RhF_ads → Rh_ads + F_ads on the (111) surface of rhodium by harmonic transition-state theory on rev-vdW-DF2 (remark: this method missed its lab check on barriers) → log10(k_f/s⁻¹) at 200 °C 4.7, log10(k_f/s⁻¹) at 300 °C 6.1, log10(k_f/s⁻¹) at 400 °C 7.0, log10 k_b (s⁻¹ per site, unit coverages) at 300 °C 11.8
H2O* + I* → HI* + OH* step on the (110) surface of NiAl with mixed Al/Ni termination by harmonic transition-state theory on optB88-vdW//rev-vdW-DF2 (remark: the same calculation in rev-vdW-DF2 missed its lab check on barriers) → log10 of the forward rate constant in s⁻¹ at 200 °C, per site at unit coverages 2.0, log10 of the forward rate constant in s⁻¹ at 300 °C, per site at unit coverages 3.7, log10 of the forward rate constant in s⁻¹ at 400 °C, per site at unit coverages 4.9, log10 k_b (s⁻¹ per site, unit coverages) at 300 °C 9.8
reaction Ru(EtCp)2* → Ru(EtCp)* + (EtCp)* on Ru(0001) precovered with 0.6 (EtCp) per nm², simulation cell of 1.59 nm² in the surface plane by harmonic transition-state theory on r2SCAN+rVV10//rev-vdW-DF2 (remark: the same calculation in rev-vdW-DF2 missed its lab check on clean surfaces' barriers; DFT didn't follow the whole path; may be too fast, as any rise to the separated fragments isn't counted) → log10(k_f/s⁻¹) at 200 °C -0.6, log10(k_f/s⁻¹) at 300 °C 1.8, log10(k_f/s⁻¹) at 400 °C 3.4
the reaction Mo(CH2CHCH2)* → Mo* + CH2CHCH2* on Mo(321) by harmonic transition-state theory on RPBE//rev-vdW-DF2 (remark: the barrier may be too low, as DFT didn't follow the whole path) → log10(k_f/s⁻¹) at 200 °C 6.0, log10(k_f/s⁻¹) at 300 °C 7.3, log10(k_f/s⁻¹) at 400 °C 8.2, log10 k_b (s⁻¹ per site, unit coverages) at 300 °C 6.0
reaction IrF* → Ir* + F* on Ir(211) precovered with 7.3 CO per nm², simulation cell of 1.09 nm² in the surface plane by harmonic transition-state theory on r2SCAN+rVV10//rev-vdW-DF2 (remark: the same calculation in rev-vdW-DF2 missed its lab check on clean surfaces' barriers; the layer rearranges into a higher form than its reference, and a lower one may exist; the layer has a lower arrangement that the search missed) → log10(k_f/s⁻¹) at 200 °C 3.6, log10(k_f/s⁻¹) at 300 °C 5.1, log10(k_f/s⁻¹) at 400 °C 6.1
the reaction AlHF2* → AlF2* + H* on Al/Ir-terminated IrAl(110) by harmonic transition-state theory on RPBE//rev-vdW-DF2 (remark: a bond is so stretched that an adsorbate may be little more than its pieces) → log10(k_f/s⁻¹) at 200 °C 11.7, log10(k_f/s⁻¹) at 300 °C 11.9, log10(k_f/s⁻¹) at 400 °C 12.2
the reaction AlCpCl* → AlCl* + (Cp)* on Al-terminated θ-CuAl2(001) by harmonic transition-state theory on RPBE//rev-vdW-DF2 (remark: no saddle was found on the path) → log10(k_f/s⁻¹) at 200 °C 8.0, log10(k_f/s⁻¹) at 300 °C 8.8, log10(k_f/s⁻¹) at 400 °C 9.3, log10 k_b (s⁻¹ per site, unit coverages) at 300 °C 10.9
dissociation of adsorbed SiH2Cl2 into SiH2Cl* and Cl* on Si-terminated CoSi2(111) by harmonic transition-state theory on r2SCAN+rVV10//rev-vdW-DF2 (remark: the same calculation in rev-vdW-DF2 missed its lab check on barriers) → log10(k_f/s⁻¹) at 200 °C 3.2, log10(k_f/s⁻¹) at 300 °C 4.7, log10(k_f/s⁻¹) at 400 °C 5.8, log10 k_b (s⁻¹ per site, unit coverages) at 300 °C -3.1, log10 of the reactive uptake coefficient per gas-surface collision at T = 300 °C -8.2
the reaction WHOCl3* + H* → WOCl3* + H2* on W(110) by harmonic transition-state theory on rev-vdW-DF2 (remark: this method missed its lab check on barriers; the barrier may be far too high, as the path may not begin at the reactant's lowest pose; only an estimate, as no saddle converged) → log10 of the forward rate constant in s⁻¹ at 200 °C, per site at unit coverages 4.7, log10 of the forward rate constant in s⁻¹ at 300 °C, per site at unit coverages 6.2, log10 of the forward rate constant in s⁻¹ at 400 °C, per site at unit coverages 7.3, log10 k_b (s⁻¹ per site, unit coverages) at 300 °C 8.1
*CHC → *C2 + *H over Ni(111) by harmonic transition-state theory on rev-vdW-DF2 (remark: this method missed its lab check on barriers) → log10(k_f/s⁻¹) at 200 °C 1.0, log10(k_f/s⁻¹) at 300 °C 3.1, log10(k_f/s⁻¹) at 400 °C 4.7, log10 k_b (s⁻¹ per site, unit coverages) at 300 °C 6.9
the reaction CH3C(CH2)NC(CH2)N* → CH3CCH2* + CH2C(N)N* on Ni/Si-terminated NiSi(111) by harmonic transition-state theory on optB88-vdW//rev-vdW-DF2 (remark: the same calculation in rev-vdW-DF2 missed its lab check on barriers) → log10(k_f/s⁻¹) at 200 °C 0.8, log10(k_f/s⁻¹) at 300 °C 3.1, log10(k_f/s⁻¹) at 400 °C 4.7, log10 k_b (s⁻¹ per site, unit coverages) at 300 °C -4.3
loss of SiH from adsorbed cyclo[CH(SiH)CHCHCHCH] to give Cp(ads) and SiH(ads) on hexagonal MoSi2(10-11) terminated by silicon by harmonic transition-state theory on optB88-vdW//rev-vdW-DF2 (remark: the same calculation in rev-vdW-DF2 missed its lab check on barriers) → log10(k_f/s⁻¹) at 200 °C 5.1, log10(k_f/s⁻¹) at 300 °C 6.6, log10(k_f/s⁻¹) at 400 °C 7.7, log10 k_b (s⁻¹ per site, unit coverages) at 300 °C 7.9